Sc₅Mg₂RhPt₂ (#127) / r2SCAN / colour CIELAB (L*) 78 / colour CIELAB (a*) 0.00 / colour CIELAB (b*) 5 / colour CIELAB (C*) 5
SrLaPt₁₀ (#47) / r2SCAN / colour CIELAB (L*) 84 / colour CIELAB (a*) -1 / colour CIELAB (b*) 4 / colour CIELAB (C*) 5
HfPt₈Cu₂ (#12) / r2SCAN / colour CIELAB (L*) 84 / colour CIELAB (a*) 0.00 / colour CIELAB (b*) 6 / colour CIELAB (C*) 6
Mg₈Cu₂Zn (#71) / r2SCAN / colour CIELAB (L*) 92 / colour CIELAB (a*) 0.00 / colour CIELAB (b*) -1 / colour CIELAB (C*) 1
CuPd₃Se₆ (#146) / r2SCAN / colour CIELAB (L*) 82 / colour CIELAB (a*) -2 / colour CIELAB (b*) -1 / colour CIELAB (C*) 2
Pd₅AlSi (#123) / r2SCAN / colour CIELAB (L*) 84 / colour CIELAB (a*) -2 / colour CIELAB (b*) 2 / colour CIELAB (C*) 3
CuSnAs (P3m1) / r2SCAN / colour CIELAB (L*) 84 / colour CIELAB (a*) 1 / colour CIELAB (b*) 1 / colour CIELAB (C*) 1
MnNi₃ (#194) / r2SCAN / colour CIELAB (L*) 81 / colour CIELAB (a*) 0.00 / colour CIELAB (b*) 1 / colour CIELAB (C*) 1
La6GeAs3P2 (C2/m) / r2SCAN+rVV10 / colour CIELAB (L*) 62 / colour CIELAB (a*) 1 / colour CIELAB (b*) 3 / colour CIELAB (C*) 3
Hf₂NbZn₆ (#191) / r2SCAN / colour CIELAB (L*) 76 / colour CIELAB (a*) -1 / colour CIELAB (b*) 4 / colour CIELAB (C*) 4
RuPdAs (#216) / r2SCAN / colour CIELAB (L*) 75 / colour CIELAB (a*) 2 / colour CIELAB (b*) 5 / colour CIELAB (C*) 5
LiRhCu6 (P-6m2) / r2SCAN / colour CIELAB (L*) 83 / colour CIELAB (a*) 0.00 / colour CIELAB (b*) 2 / colour CIELAB (C*) 2
MoNiIr (P21/m) / r2SCAN / colour CIELAB (L*) 83 / colour CIELAB (a*) 2 / colour CIELAB (b*) -1 / colour CIELAB (C*) 3
Pd₁₄AgSb (#123) / r2SCAN / colour CIELAB (L*) 85 / colour CIELAB (a*) 0.00 / colour CIELAB (b*) 4 / colour CIELAB (C*) 4
Ti₄RhPd₃ (#123) / r2SCAN / colour CIELAB (L*) 76 / colour CIELAB (a*) 3 / colour CIELAB (b*) 3 / colour CIELAB (C*) 5
YInSn₂ (#139) / r2SCAN / colour CIELAB (L*) 89 / colour CIELAB (a*) -1 / colour CIELAB (b*) 2 / colour CIELAB (C*) 2